## silver contact to the (110) face of silicon through a spacer of AlP 2 planes thick
LDA results
electron barrier: 0.950 eV
work of separation: 2.12 J/m²
pinning slope S: 0.064

## half-Heusler LiInGe (space group F-43m)
hybrid DFT (HSE06) results
calculated band gap: 0.21 eV

## TaAsSeS (space group R3̄m, No. 166)
DFT (r2SCAN) results
formation energy: -0.79 eV/atom

## CuGeI₃ (space group P3̄m1, No. 164)
hybrid DFT (HSE06) results
calculated least direct gap: 2.33 eV

## CsPt (space group P6₃/mmc, No. 194)
DFT-PBE results
formation energy: -0.04 eV/atom

## 2H-CdI2 (space group P-3m1), (10-13) surface
r2SCAN+rVV10 results
surface energy: 0.21 J/m2

## LaIrGe (space group P4/nmm), no spin
r2SCAN+rVV10 results
volume: 21.8 Å³/atom

## TlGaF₆ (space group R3̄, No. 148)
optB86b-vdW results
formation energy: -2.27 eV/atom